Relaxed structures from a DFT study of these cases:
- a regular Si-Si bond with added N near the interface of Si4O5N2 on Si(001)
- a regular Si-Si bond near the interface of Si4O5N2 on Si(001)

They can include metastable forms and reference structures, such as a clean host or a free molecule. Learned potentials proposed many of the starting structures, and made any amorphous part.

A periodic cell (H6N23O54Si154, charge -1), relaxed in r2SCAN:
237
Lattice="11.5491 0 0 0 11.5491 0 -0.5436 -0.5228 28.8671" pbc="T T T"
O 10.915 7.297 0.145
O 3.311 11.33 0.318
O 0.402 11.355 0.293
Si 10.306 11.42 0.491
Si 2.207 3.566 0.643
Si 9.304 3.849 0.572
O 5.161 6.03 0.589
Si 4.953 11.253 0.624
Si 4.577 7.537 0.651
Si 5.211 3.294 0.82
Si 9.472 7.448 0.989
Si 2.276 7.595 1.005
Si 1.852 11.358 1.114
Si 9.564 1.791 1.805
O 5.552 8.076 1.841
Si 5.478 5.243 2.037
Si 1.793 5.533 2.009
Si 9.554 9.581 1.95
Si 5.49 1.464 2.127
Si 1.842 1.835 2.222
Si 9.374 5.524 2.226
Si 5.533 9.668 2.289
Si 1.822 9.429 2.372
Si 7.586 1.727 3.259
Si 11.357 1.865 3.403
Si 7.391 5.616 3.418
Si 11.405 5.566 3.416
Si 7.619 9.659 3.386
Si 3.647 5.567 3.496
Si 11.34 9.461 3.505
Si 3.699 1.732 3.623
Si 3.687 9.573 3.739
Si 7.497 3.658 4.73
Si 7.498 7.619 4.705
Si 7.583 -0.059 4.815
Si 11.38 3.712 4.849
Si 11.356 7.503 4.804
Si 11.364 11.455 4.777
Si 3.696 3.695 4.906
Si 3.696 7.518 4.869
Si 3.641 -0.092 5.048
Si 9.41 7.538 6.131
Si 5.657 -0.113 6.221
Si 9.478 -0.097 6.189
Si 1.744 3.693 6.23
Si 5.639 3.685 6.206
Si 9.417 3.712 6.154
Si 1.733 7.54 6.183
Si 5.637 7.563 6.181
Si 1.666 -0.104 6.251
Si 9.419 5.637 7.538
Si 1.707 9.482 7.531
Si 5.615 9.488 7.549
Si 9.448 9.483 7.502
Si 1.72 1.795 7.609
Si 5.62 1.785 7.586
Si 9.456 1.809 7.562
Si 1.742 5.636 7.577
Si 5.645 5.635 7.55
Si 3.675 1.772 8.918
Si 7.534 1.788 8.928
Si 3.694 5.643 8.917
Si 7.532 5.638 8.945
Si 11.353 5.641 8.928
Si 3.645 9.504 8.869
Si 7.542 9.491 8.899
Si 11.357 9.493 8.902
Si 11.361 1.798 8.957
Si 3.655 -0.153 10.273
Si -0.178 -0.147 10.302
Si 7.526 -0.14 10.277
Si -0.177 3.709 10.303
Si 3.679 3.691 10.27
Si 7.52 3.699 10.284
Si -0.174 7.597 10.276
Si 3.656 7.606 10.258
Si 7.532 7.586 10.278
Si 5.582 -0.14 11.62
Si 5.594 3.706 11.64
Si 9.436 3.665 11.631
Si 9.461 7.607 11.632
Si 5.583 7.666 11.609
Si 1.759 -0.153 11.678
Si 9.438 -0.132 11.652
Si 1.766 3.678 11.652
Si 1.745 7.568 11.665
Si 9.502 5.626 12.876
Si 5.518 5.714 12.874
Si 5.569 1.755 12.996
Si 9.44 1.763 13.049
Si 1.752 5.603 12.992
Si 9.421 9.523 13.038
Si 1.741 1.764 13.065
Si 1.799 9.485 13.072
Si 5.629 9.56 13.071
Si 7.515 5.791 14.046
Si -0.199 5.445 14.312
Si -0.193 9.446 14.348
Si -0.198 1.711 14.444
Si 7.474 1.731 14.374
Si 3.689 1.814 14.419
Si 3.678 5.699 14.356
Si 3.744 9.504 14.478
Si 7.547 9.637 14.507
Si 7.325 3.866 15.277
Si -0.16 7.434 15.506
Si 7.507 7.564 15.598
Si 3.635 3.779 15.739
Si -0.194 -0.25 15.799
Si 3.724 -0.089 15.815
Si -0.238 3.58 15.879
Si 3.731 7.573 15.85
Si 7.614 -0.006 16.062
Si 9.071 3.848 16.724
Si 5.624 4.457 16.791
Si 9.473 7.101 16.765
Si 5.744 6.819 16.94
Si 1.659 7.232 16.942
Si 1.727 0.121 17.042
H 1.66 1.606 16.965
Si 1.775 4.181 17.154
Si 5.565 -0.033 17.318
N 9.235 5.435 17.371
Si 9.687 -0.048 17.483
N 1.751 5.746 17.615
O 8.303 2.755 17.773
O 1.329 8.38 18.088
O 5.345 10.116 18.214
O 6.048 3.961 18.341
N 9.769 7.608 18.425
N 5.65 1.346 18.451
O 2.103 3.288 18.497
O 6.245 6.997 18.505
O 9.483 10.214 18.456
O 10.251 1.096 18.556
Si 6.903 2.606 18.605
Si 9.636 5.972 18.919
Si 1.83 -0.043 19.407
Si 9.392 8.919 19.423
O 11.001 5.312 19.463
N 3.555 -0.097 19.63
Si 1.76 8.472 19.635
O 3.393 8.678 19.612
Si 4.413 9.941 19.561
Si 4.544 1.315 19.821
Si 7.102 7.071 19.878
N 7.796 8.661 20.01
Si 10.851 1.304 20.071
N 1.026 1.438 20.06
O 7.41 2.327 20.113
Si 1.939 2.964 20.057
N 8.427 5.912 20.111
N 1.181 10.049 20.154
O 1.263 7.122 20.488
N 3.487 2.487 20.655
Si 0.423 5.69 20.701
O 7.58 -0.301 20.799
O 10.364 9.027 20.774
O 5.417 9.713 20.813
O 10.143 2.511 20.9
O 1.345 4.311 20.866
H 6.116 6.867 20.941
O 10.529 -0.005 20.96
Si 7.021 9.749 21.058
Si 7.068 1.183 21.232
Si -0.141 10.216 21.224
N 5.395 1.137 21.366
Si 9.017 5.65 21.7
N 10.764 5.878 21.987
H 2.977 0.436 22.145
Si 3.909 1.566 22.112
O 8.636 4.169 22.234
Si 9.258 2.682 22.265
O 8.007 1.657 22.462
O 8.115 6.699 22.554
O 7.324 9.28 22.599
O 0.468 10.395 22.731
Si 7.241 7.823 23.303
O 5.651 7.435 23.364
O 10.185 2.449 23.564
O 3.961 2.034 23.678
H 1.361 4.846 23.677
Si 10.974 6.175 23.674
O 10.808 7.763 24.038
Si 0.994 10.904 24.198
H 7.078 4.401 24.302
N 0.868 5.476 24.295
O 3.232 8.095 24.34
O 2.507 -0.069 24.402
O 9.674 5.552 24.448
O 0.066 0.577 24.694
Si 4.715 7.517 24.681
Si 3.583 1.031 24.937
Si 10.476 1.684 24.949
N 7.845 7.754 24.911
N 7.123 4.954 25.148
N 0.882 9.486 25.148
Si 8.4 6.09 25.296
Si 10.906 8.755 25.322
O 4.914 0.255 25.437
O 4.61 6.027 25.358
O 9.794 9.923 25.418
O 9.192 0.929 25.59
Si 2.203 8.506 25.551
N 5.386 8.618 25.821
Si 1.356 5.554 25.949
O 10.958 2.806 25.994
Si 7.068 8.83 26.026
N 7.277 10.552 26.023
Si 5.746 5.144 26.147
O 3.038 1.946 26.157
O 1.827 7.078 26.224
Si 8.904 11.02 26.231
O 2.487 4.473 26.377
Si 5.94 -0.085 26.66
O 10.875 7.91 26.696
O 2.971 9.383 26.661
N 5.109 3.674 26.781
N 8.874 6.147 26.928
Si 3.412 3.296 27.009
N 0.016 5.264 26.998
Si 4.466 9.1 27.174
O 6.495 1.297 27.304
Si -0.389 3.631 27.355
O 6.299 6.031 27.402
Si 10.461 6.511 27.408
O 7.465 8.377 27.544
O 9.236 11.018 27.823
Si 6.092 2.759 27.918
Si 7.633 6.789 27.933
N 5.114 10.534 27.889
O 0.744 2.837 28.18
O 4.389 7.886 28.219
O 7.458 3.444 28.449
O 9.926 3.633 28.367
H 1.212 7.324 28.519
N 3.205 3.005 28.727

A periodic cell (H6N23O54Si154, net moment 1 μB), relaxed in r2SCAN:
237
Lattice="11.5491 0 0 0 11.5491 0 -0.5436 -0.5228 28.8671" pbc="T T T"
O 10.916 7.299 0.151
O 3.311 11.33 0.321
O 0.401 11.354 0.297
Si 10.306 11.421 0.491
Si 2.206 3.564 0.644
Si 9.304 3.85 0.574
O 5.163 6.029 0.592
Si 4.953 11.252 0.624
Si 4.579 7.537 0.652
Si 5.211 3.293 0.821
Si 9.472 7.448 0.992
Si 2.277 7.595 1.005
Si 1.852 11.357 1.115
Si 9.564 1.792 1.806
O 5.55 8.074 1.847
Si 5.479 5.242 2.038
Si 1.793 5.532 2.01
Si 9.553 9.582 1.951
Si 5.491 1.463 2.128
Si 1.841 1.834 2.224
Si 9.375 5.525 2.229
Si 5.534 9.667 2.289
Si 1.822 9.428 2.373
Si 7.586 1.727 3.258
Si 11.357 1.865 3.404
Si 7.39 5.616 3.418
Si 11.405 5.566 3.418
Si 7.619 9.659 3.385
Si 3.647 5.567 3.496
Si 11.339 9.461 3.505
Si 3.7 1.731 3.623
Si 3.687 9.573 3.739
Si 7.497 3.658 4.728
Si 7.497 7.619 4.703
Si 7.583 -0.058 4.815
Si 11.379 3.712 4.85
Si 11.356 7.505 4.804
Si 11.364 11.454 4.778
Si 3.696 3.694 4.906
Si 3.696 7.517 4.868
Si 3.641 -0.092 5.049
Si 9.408 7.539 6.129
Si 5.658 -0.113 6.219
Si 9.477 -0.096 6.189
Si 1.745 3.693 6.228
Si 5.641 3.684 6.204
Si 9.416 3.712 6.153
Si 1.733 7.54 6.181
Si 5.638 7.563 6.179
Si 1.667 -0.105 6.251
Si 5.645 5.634 7.547
Si 9.419 5.638 7.535
Si 1.708 9.481 7.53
Si 5.615 9.487 7.546
Si 9.445 9.485 7.501
Si 1.721 1.794 7.607
Si 5.621 1.784 7.585
Si 9.455 1.81 7.561
Si 1.742 5.636 7.573
Si 3.676 1.77 8.915
Si 7.534 1.787 8.929
Si 3.695 5.642 8.912
Si 7.531 5.638 8.941
Si 11.352 5.642 8.923
Si 3.647 9.503 8.866
Si 7.538 9.493 8.899
Si 11.355 9.494 8.897
Si 11.361 1.797 8.952
Si 3.655 -0.155 10.268
Si -0.179 -0.146 10.296
Si 7.521 -0.14 10.281
Si -0.177 3.711 10.296
Si 3.679 3.691 10.263
Si 7.521 3.702 10.282
Si -0.176 7.598 10.269
Si 3.658 7.603 10.253
Si 7.529 7.585 10.275
Si 5.574 -0.143 11.625
Si 9.438 -0.131 11.648
Si 1.766 3.674 11.642
Si 5.593 3.702 11.634
Si 9.439 3.664 11.629
Si 9.46 7.612 11.626
Si 5.582 7.667 11.61
Si 1.758 -0.153 11.668
Si 1.744 7.573 11.655
Si 9.496 5.632 12.867
Si 5.525 5.708 12.867
Si 5.57 1.757 12.996
Si 9.436 1.765 13.045
Si 1.752 5.604 12.972
Si 9.412 9.525 13.033
Si 1.741 1.762 13.054
Si 1.796 9.487 13.063
Si 5.624 9.553 13.077
Si 7.517 5.791 14.054
Si -0.192 5.45 14.301
Si 3.672 5.694 14.342
Si -0.196 9.466 14.337
Si -0.195 1.697 14.433
Si 7.477 1.726 14.378
Si 3.684 1.799 14.414
Si 3.729 9.513 14.484
Si 7.544 9.644 14.509
Si 7.327 3.862 15.277
Si -0.198 7.446 15.476
Si 7.5 7.571 15.595
Si 3.657 3.774 15.716
Si -0.198 -0.248 15.806
Si 3.721 -0.089 15.829
Si -0.257 3.58 15.841
Si 3.742 7.558 15.831
Si 7.613 -0.005 16.069
Si 9.066 3.854 16.743
Si 5.631 4.453 16.801
Si 9.461 7.107 16.78
Si 1.633 7.265 16.912
H 1.648 1.608 16.974
Si 5.748 6.817 16.954
Si 1.723 0.121 17.051
Si 1.772 4.135 17.124
Si 5.567 -0.032 17.326
N 9.244 5.44 17.377
Si 9.684 -0.045 17.491
N 1.714 5.734 17.481
O 8.302 2.762 17.78
O 1.324 8.365 18.092
O 5.347 10.113 18.212
O 6.048 3.96 18.346
N 9.773 7.614 18.428
N 5.649 1.347 18.453
O 2.108 3.322 18.503
O 6.257 6.99 18.509
O 9.48 10.215 18.458
O 10.252 1.103 18.554
Si 6.902 2.602 18.617
Si 9.648 5.979 18.931
Si 1.833 -0.042 19.416
Si 9.39 8.925 19.433
O 11.028 5.33 19.451
N 3.558 -0.098 19.628
Si 1.763 8.474 19.644
O 3.393 8.677 19.594
Si 4.416 9.94 19.562
Si 4.547 1.313 19.829
Si 7.11 7.067 19.891
N 7.797 8.66 20.015
Si 10.851 1.308 20.073
N 1.028 1.444 20.05
O 7.412 2.323 20.119
Si 1.942 2.967 20.065
N 8.439 5.91 20.115
N 1.183 10.048 20.155
O 1.276 7.115 20.483
N 3.491 2.488 20.654
Si 0.424 5.691 20.719
O 7.577 -0.304 20.799
O 10.369 9.028 20.776
O 5.416 9.707 20.812
O 10.145 2.514 20.9
O 1.347 4.311 20.869
H 6.115 6.855 20.942
O 10.533 -0.005 20.952
Si 7.02 9.748 21.067
Si 7.07 1.18 21.242
Si -0.139 10.218 21.232
N 5.395 1.136 21.37
Si 9.018 5.65 21.713
N 10.766 5.878 21.992
H 2.974 0.442 22.141
Si 3.911 1.567 22.12
O 8.634 4.166 22.235
Si 9.262 2.682 22.272
O 8.013 1.653 22.466
O 8.112 6.707 22.547
O 7.324 9.28 22.604
O 0.474 10.402 22.732
Si 7.24 7.824 23.312
O 5.651 7.436 23.366
O 10.194 2.45 23.564
O 3.962 2.035 23.681
H 1.316 4.786 23.705
Si 10.976 6.175 23.685
O 10.815 7.762 24.043
Si 0.997 10.907 24.205
H 7.079 4.395 24.31
N 0.87 5.474 24.298
O 3.234 8.098 24.34
O 2.512 -0.068 24.4
O 9.666 5.552 24.441
O 0.07 0.582 24.697
Si 4.715 7.517 24.684
Si 3.585 1.032 24.944
N 7.848 7.753 24.915
Si 10.479 1.686 24.955
N 0.883 9.489 25.149
N 7.121 4.955 25.151
Si 8.399 6.088 25.302
Si 10.908 8.757 25.328
O 4.917 0.257 25.439
O 4.609 6.027 25.361
O 9.796 9.924 25.417
O 9.193 0.931 25.589
Si 2.205 8.508 25.551
N 5.388 8.617 25.823
O 10.957 2.812 25.996
Si 1.358 5.555 25.954
Si 7.069 8.83 26.031
N 7.279 10.552 26.025
O 3.038 1.946 26.16
Si 5.744 5.145 26.151
O 1.824 7.08 26.221
Si 8.905 11.021 26.231
O 2.487 4.472 26.38
Si 5.943 -0.084 26.663
O 10.875 7.913 26.701
O 2.972 9.383 26.663
N 5.109 3.674 26.785
N 8.876 6.146 26.932
Si 3.413 3.296 27.013
N 0.018 5.266 27.005
Si 4.467 9.101 27.175
O 6.498 1.297 27.307
Si -0.388 3.633 27.36
O 6.3 6.032 27.405
Si 10.463 6.513 27.414
O 7.468 8.377 27.547
O 9.239 11.02 27.824
Si 6.094 2.759 27.919
Si 7.634 6.789 27.936
N 5.115 10.534 27.89
O 0.744 2.835 28.182
O 4.391 7.887 28.223
O 9.928 3.634 28.373
O 7.458 3.447 28.453
H 1.213 7.324 28.52
N 3.205 3.004 28.731

A periodic cell (H6N23O54Si154, charge +1), relaxed in r2SCAN:
237
Lattice="11.5491 0 0 0 11.5491 0 -0.5436 -0.5228 28.8671" pbc="T T T"
O 10.912 7.293 0.158
O 0.396 11.347 0.311
O 3.307 11.325 0.336
Si 10.3 11.416 0.491
Si 2.201 3.555 0.644
Si 9.297 3.846 0.577
O 5.157 6.021 0.6
Si 4.95 11.248 0.625
Si 4.576 7.531 0.656
Si 5.206 3.283 0.821
Si 9.466 7.442 0.992
Si 2.273 7.588 1.008
Si 1.847 11.35 1.123
Si 9.558 1.786 1.813
O 5.545 8.068 1.855
Si 5.473 5.233 2.042
Si 1.788 5.526 2.018
Si 9.545 9.576 1.955
Si 5.488 1.457 2.137
Si 1.835 1.829 2.235
Si 9.37 5.521 2.235
Si 5.529 9.66 2.296
Si 1.816 9.417 2.382
Si 7.583 1.721 3.264
Si 11.35 1.86 3.41
Si 7.386 5.608 3.422
Si 11.399 5.559 3.422
Si 7.614 9.654 3.391
Si 3.642 5.557 3.499
Si 11.331 9.458 3.509
Si 3.696 1.724 3.627
Si 3.681 9.564 3.746
Si 7.493 3.652 4.734
Si 7.492 7.613 4.706
Si 7.58 -0.064 4.822
Si 11.351 7.5 4.809
Si 11.359 11.448 4.788
Si 3.691 3.687 4.913
Si 11.373 3.707 4.858
Si 3.693 7.507 4.875
Si 3.638 11.447 5.057
Si 9.401 7.534 6.131
Si 9.471 -0.101 6.196
Si 1.74 3.687 6.233
Si 5.637 3.678 6.207
Si 9.41 3.707 6.158
Si 1.729 7.534 6.184
Si 5.634 7.556 6.182
Si 5.656 11.431 6.225
Si 1.662 -0.111 6.259
Si 5.638 5.627 7.549
Si 9.415 5.634 7.536
Si 1.707 9.472 7.537
Si 5.61 9.48 7.55
Si 9.44 9.479 7.505
Si 1.717 1.79 7.612
Si 5.616 1.78 7.591
Si 9.451 1.806 7.567
Si 1.737 5.63 7.576
Si 3.673 1.764 8.919
Si 7.53 1.781 8.934
Si 3.69 5.637 8.914
Si 7.526 5.634 8.941
Si 11.346 5.639 8.923
Si 3.647 9.496 8.871
Si 7.533 9.488 8.902
Si 11.349 9.489 8.898
Si 11.357 1.791 8.955
Si -0.183 -0.151 10.295
Si 3.652 -0.161 10.271
Si 7.515 -0.144 10.284
Si -0.18 3.709 10.294
Si 3.673 3.687 10.263
Si 7.516 3.7 10.283
Si -0.179 7.592 10.268
Si 3.654 7.593 10.255
Si 7.522 7.578 10.276
Si 5.569 -0.149 11.631
Si 9.435 -0.137 11.646
Si 1.76 3.668 11.644
Si 5.588 3.696 11.635
Si 9.438 3.657 11.63
Si 9.455 7.609 11.625
Si 5.577 7.662 11.617
Si 1.753 -0.158 11.666
Si 1.739 7.572 11.655
Si 9.49 5.629 12.863
Si 5.516 5.698 12.868
Si 5.566 1.754 12.996
Si 9.431 1.759 13.043
Si 1.747 5.602 12.966
Si 9.402 9.522 13.028
Si 1.737 1.754 13.05
Si 1.792 9.485 13.062
Si 5.617 9.545 13.081
Si 7.514 5.784 14.062
Si -0.194 5.447 14.305
Si 3.661 5.691 14.35
Si -0.204 9.465 14.334
Si -0.198 1.685 14.432
Si 7.476 1.716 14.383
Si 3.677 1.791 14.414
Si 3.718 9.513 14.489
Si 7.54 9.641 14.512
Si 7.319 3.852 15.276
Si -0.211 7.447 15.467
Si 7.493 7.568 15.593
Si 3.659 3.764 15.708
Si -0.203 -0.254 15.81
Si 3.714 -0.092 15.837
Si -0.262 3.572 15.828
Si 3.737 7.555 15.831
Si 7.608 -0.01 16.075
Si 9.061 3.847 16.754
Si 5.627 4.446 16.807
Si 9.458 7.101 16.79
Si 1.615 7.264 16.919
H 1.627 1.6 16.974
Si 5.742 6.815 16.963
Si 1.715 0.114 17.059
Si 1.774 4.127 17.131
Si 5.561 -0.037 17.334
N 9.243 5.433 17.378
N 1.702 5.726 17.449
Si 9.681 -0.052 17.499
O 8.295 2.758 17.78
O 1.311 8.357 18.099
O 5.342 10.105 18.211
O 6.045 3.954 18.346
N 9.767 7.608 18.431
N 5.643 1.342 18.455
O 2.108 3.317 18.506
O 6.26 6.98 18.509
O 9.475 10.205 18.458
O 10.246 1.1 18.555
Si 6.896 2.593 18.625
Si 9.645 5.973 18.94
Si 1.829 -0.05 19.426
Si 9.385 8.919 19.441
O 11.028 5.327 19.451
N 3.554 -0.106 19.626
O 3.387 8.669 19.587
Si 4.411 9.931 19.564
Si 1.758 8.467 19.654
Si 4.542 1.306 19.836
Si 7.106 7.059 19.9
N 1.023 1.438 20.049
N 7.791 8.652 20.018
Si 10.846 1.303 20.077
O 7.41 2.315 20.122
Si 1.939 2.959 20.071
N 8.434 5.901 20.119
N 1.18 10.04 20.163
O 1.274 7.106 20.485
N 3.487 2.481 20.657
Si 0.419 5.683 20.727
O 7.572 -0.312 20.799
O 10.366 9.021 20.779
O 5.411 9.698 20.812
O 10.527 -0.014 20.949
O 10.14 2.509 20.903
O 1.342 4.303 20.869
H 6.103 6.847 20.943
Si 7.015 9.741 21.072
Si 7.067 1.171 21.248
Si -0.144 10.212 21.24
N 5.392 1.129 21.372
Si 9.012 5.642 21.721
N 10.761 5.871 21.996
H 2.97 0.437 22.144
Si 3.908 1.561 22.127
O 8.628 4.158 22.238
Si 9.259 2.675 22.278
O 8.012 1.644 22.469
O 8.105 6.702 22.546
O 7.318 9.274 22.607
O 0.465 10.401 22.738
Si 7.234 7.817 23.318
O 5.646 7.43 23.37
O 10.194 2.442 23.566
O 3.96 2.028 23.687
H 1.301 4.766 23.718
Si 10.973 6.168 23.691
O 10.812 7.754 24.049
Si 0.992 10.902 24.213
H 7.071 4.388 24.316
N 0.866 5.466 24.304
O 3.228 8.093 24.346
O 2.508 -0.075 24.404
O 9.66 5.545 24.442
O 0.068 0.577 24.709
Si 4.709 7.51 24.688
Si 3.58 1.023 24.948
N 7.844 7.745 24.919
Si 10.475 1.68 24.96
N 7.116 4.947 25.157
N 0.879 9.482 25.155
Si 8.394 6.079 25.306
Si 10.904 8.751 25.332
O 4.913 0.25 25.445
O 4.603 6.021 25.366
O 9.791 9.917 25.421
O 9.186 0.925 25.59
Si 2.2 8.502 25.557
N 5.384 8.61 25.829
O 10.945 2.809 26.002
Si 1.353 5.549 25.96
Si 7.066 8.823 26.035
N 7.275 10.544 26.031
O 3.032 1.937 26.166
Si 5.739 5.139 26.154
O 1.819 7.074 26.229
Si 8.901 11.016 26.232
O 2.481 4.465 26.389
Si 5.941 -0.091 26.666
O 10.869 7.908 26.708
O 2.966 9.375 26.672
N 5.103 3.667 26.79
N 8.872 6.137 26.938
Si 3.408 3.288 27.013
N 0.015 5.26 27.013
Si 4.463 9.094 27.178
O 6.496 1.29 27.314
Si -0.395 3.629 27.364
O 6.293 6.023 27.413
Si 10.458 6.508 27.418
O 7.463 8.37 27.553
O 9.237 11.018 27.827
Si 6.09 2.751 27.919
Si 7.627 6.781 27.936
N 5.11 10.529 27.897
O 0.734 2.826 28.189
O 4.39 7.886 28.233
O 9.924 3.631 28.384
O 7.45 3.44 28.462
H 1.206 7.32 28.525
N 3.199 2.994 28.737

A periodic cell (H6N23O54Si154, charge +1), relaxed in r2SCAN:
237
Lattice="11.5491 0 0 0 11.5491 0 -0.5436 -0.5228 28.8671" pbc="T T T"
O 10.914 7.301 0.17
O 0.394 11.338 0.294
O 3.306 11.314 0.321
Si 10.3 11.415 0.488
Si 2.202 3.545 0.635
Si 9.3 3.844 0.582
O 5.157 6.014 0.59
Si 4.574 7.524 0.649
Si 4.948 11.245 0.622
Si 5.209 3.278 0.82
Si 9.467 7.441 1.006
Si 2.272 7.573 1.007
Si 1.845 11.338 1.112
Si 9.558 1.78 1.808
O 5.551 8.061 1.84
Si 5.471 5.226 2.036
Si 1.786 5.509 2.009
Si 9.544 9.575 1.953
Si 5.486 1.449 2.13
Si 1.833 1.816 2.218
Si 9.365 5.513 2.239
Si 5.53 9.653 2.283
Si 1.814 9.407 2.369
Si 7.581 1.706 3.26
Si 11.351 1.843 3.404
Si 11.398 5.54 3.422
Si 7.38 5.595 3.426
Si 7.611 9.64 3.387
Si 3.64 5.545 3.496
Si 11.333 9.438 3.502
Si 3.691 1.711 3.619
Si 3.682 9.551 3.732
Si 7.488 3.632 4.734
Si 7.489 7.599 4.706
Si 7.576 -0.081 4.817
Si 11.349 7.481 4.802
Si 11.359 11.429 4.772
Si 3.688 3.671 4.907
Si 11.368 3.683 4.857
Si 3.69 7.496 4.865
Si 3.634 11.434 5.042
Si 9.402 7.508 6.128
Si 1.736 3.662 6.232
Si 5.63 3.655 6.21
Si 9.404 3.673 6.165
Si 1.727 7.514 6.177
Si 5.629 7.541 6.181
Si 1.66 11.415 6.245
Si 5.647 11.41 6.216
Si 9.475 11.418 6.183
Si 5.637 5.609 7.547
Si 9.409 5.606 7.536
Si 1.703 9.454 7.525
Si 5.607 9.465 7.548
Si 9.443 9.453 7.5
Si 1.711 1.758 7.607
Si 5.607 1.751 7.589
Si 9.443 1.757 7.571
Si 1.734 5.609 7.57
Si 3.662 1.729 8.92
Si 7.516 1.723 8.937
Si 3.685 5.612 8.91
Si 7.522 5.606 8.943
Si 11.345 5.607 8.919
Si 3.638 9.474 8.866
Si 7.536 9.464 8.896
Si 11.354 9.459 8.894
Si 11.355 1.752 8.957
Si 3.647 7.574 10.25
Si 7.527 3.648 10.259
Si -0.18 3.673 10.288
Si 3.673 3.656 10.254
Si -0.181 7.563 10.266
Si 7.522 7.562 10.271
Si 7.49 11.349 10.319
Si -0.189 11.355 10.308
Si 3.637 11.354 10.284
Si 1.761 3.633 11.635
Si 5.603 3.613 11.596
Si 9.436 3.639 11.616
Si 5.571 7.621 11.602
Si 9.454 7.603 11.618
Si 1.745 -0.201 11.693
Si 9.43 -0.142 11.66
Si 1.737 7.533 11.655
Si 5.525 11.299 11.68
Si 5.592 5.629 12.786
Si 9.5 5.617 12.841
Si 5.584 1.684 12.99
Si 1.773 5.564 12.967
Si 9.357 9.514 13.037
Si 1.748 1.729 13.059
Si 9.463 1.763 13.057
Si 1.753 9.425 13.094
Si 5.511 9.423 13.175
Si 7.53 5.754 14.034
Si 3.771 5.486 14.226
Si -0.19 5.463 14.266
Si -0.247 9.549 14.342
Si 3.702 1.647 14.395
Si 7.496 1.698 14.363
Si -0.163 1.768 14.462
Si 7.486 9.623 14.521
Si 3.566 9.272 14.655
Si 7.421 3.829 15.268
Si 11.121 7.481 15.394
Si 7.393 7.539 15.567
Si 3.79 3.621 15.674
Si -0.2 -0.174 15.834
Si 3.707 -0.217 15.86
Si -0.169 3.689 15.882
Si 3.656 7.035 15.983
Si 7.61 -0.012 16.055
Si 9.134 3.872 16.76
Si 5.727 4.379 16.787
Si 9.303 7.119 16.797
N 2.312 6.125 16.924
H 1.766 1.686 17.02
Si 1.979 4.333 16.964
Si 5.761 6.718 17.01
Si 1.152 7.326 16.989
Si 1.738 0.185 17.061
Si 5.586 -0.043 17.32
N 9.252 5.46 17.416
Si 9.667 0.006 17.494
O 8.363 2.759 17.769
O 1.156 8.326 18.221
O 5.392 10.121 18.238
N 5.683 1.353 18.419
O 6.109 3.936 18.353
N 9.703 7.682 18.404
O 10.272 1.155 18.533
O 2.096 3.796 18.508
O 6.302 6.942 18.536
O 9.424 10.287 18.477
Si 6.964 2.578 18.603
Si 9.686 6.048 18.946
Si 1.857 0.047 19.409
O 11.162 5.546 19.4
Si 9.346 8.989 19.438
O 3.369 8.743 19.504
N 3.581 -0.039 19.603
Si 4.425 9.989 19.558
Si 1.766 8.554 19.734
Si 4.575 1.373 19.791
N 1.065 1.598 19.94
Si 7.139 7.058 19.928
Si 10.884 1.415 20.036
Si 1.98 3.128 19.998
N 7.775 8.673 20.048
O 7.472 2.285 20.096
N 8.5 5.934 20.14
N 1.212 10.14 20.186
N 3.522 2.584 20.562
O 1.337 7.2 20.587
O 10.372 9.115 20.744
O 7.552 -0.309 20.838
Si 0.455 5.778 20.782
O 5.377 9.717 20.835
O 10.595 0.105 20.931
O 10.166 2.602 20.882
O 1.366 4.395 20.908
H 6.135 6.819 20.963
Si 6.983 9.75 21.106
Si -0.141 10.3 21.237
N 5.395 1.207 21.342
Si 7.078 1.192 21.25
Si 9.035 5.673 21.75
N 10.777 5.91 22.012
H 2.912 0.579 22.066
Si 3.904 1.658 22.075
Si 9.282 2.708 22.271
O 8.641 4.188 22.254
O 8.035 1.675 22.457
O 8.115 6.738 22.546
O 7.289 9.287 22.636
O 0.439 10.443 22.744
Si 7.229 7.825 23.34
O 5.647 7.418 23.374
O 10.221 2.45 23.549
O 3.973 2.068 23.648
Si 10.985 6.186 23.719
H 1.224 4.69 23.767
O 10.834 7.768 24.072
Si 0.998 10.935 24.217
O 2.52 -0.04 24.349
H 7.086 4.386 24.331
N 0.875 5.47 24.309
O 3.234 8.101 24.337
O 9.656 5.561 24.435
O 0.084 0.608 24.73
Si 4.71 7.511 24.694
Si 3.593 1.055 24.913
N 7.848 7.755 24.931
Si 10.476 1.702 24.962
N 0.889 9.511 25.148
N 7.121 4.96 25.162
Si 8.398 6.09 25.32
O 4.917 0.273 25.42
O 4.604 6.025 25.373
Si 10.916 8.777 25.35
O 9.797 9.937 25.418
Si 2.207 8.52 25.546
O 9.185 0.938 25.574
N 5.386 8.615 25.827
O 10.926 2.845 25.994
Si 1.36 5.562 25.971
Si 7.066 8.834 26.046
N 7.274 10.554 26.022
O 3.034 1.966 26.125
Si 5.743 5.146 26.162
O 1.81 7.095 26.21
Si 8.898 11.032 26.229
O 2.489 4.484 26.397
Si 5.934 -0.081 26.654
O 10.877 7.935 26.725
O 2.973 9.392 26.657
N 5.109 3.673 26.789
N 8.883 6.155 26.943
Si 3.413 3.295 27.011
N 0.02 5.278 27.02
Si 4.463 9.099 27.178
O 6.494 1.297 27.298
Si -0.394 3.646 27.369
O 6.302 6.035 27.413
Si 10.467 6.528 27.432
O 7.465 8.381 27.561
O 9.233 11.033 27.821
Si 6.095 2.755 27.921
Si 7.634 6.792 27.948
N 5.109 10.537 27.885
O 0.744 2.83 28.166
O 4.376 7.883 28.221
O 7.463 3.439 28.449
O 9.935 3.642 28.398
H 1.213 7.301 28.519
N 3.203 2.982 28.725
